First-principles data

Compound & Symmetry & Theory & Bulk modulus [GPa] \\
\hline
ordered Hf$_{0.5}$Zr$_{0.5}$O$_2$ & Pmma, #51 & r²SCAN & 190 \\
SrCaBN$_2$Cl & Pnma, #62 & r²SCAN & 58 \\
LuNi5 & P6/mmm & r²SCAN & 173 \\
Ca$_6$Bi$_2$S$_9$ & C2/c, #15 & r2SCAN+rVV10 & 58 \\
Lu$_2$Co(SO$_4$)$_2$(TeO$_3$)$_2$ & P$\bar{1}$, #2 & r2SCAN+U & 45 \\
BeSiB$_2$N$_4$ & Pmn2$_1$, #31 & r²SCAN & 304 \\
LiNb$_2$S$_4$ & C2/m, #12 & r2SCAN+rVV10 & 58 \\
Ni2Pd6CuAu3Al6 & Amm2 & r²SCAN & 166 \\
Sr$_4$CuFeGe$_2$O$_{12}$ & P4/mmm, #123 & r²SCAN & 172 \\
CuMg$_4$O$_5$ & I4/m, #87 & r2SCAN+rVV10 & 173 \\
Rb$_3$Mo$_2$O$_8$ & C2/m, #12 & r2SCAN+U & 25 \\
Ba3Sc2Te2O12 & P-6m2 & r²SCAN & 96 \\